First-principles data

Q: What does DFT-HSE06 give for Na_Ti in rutile (TiO2)?
A: The nearest-neighbour Na–O distance, charge state -1 is 2.13 Å and the magnitude of the Na displacement from its lattice site for defect charge -1 is 0.21 Å.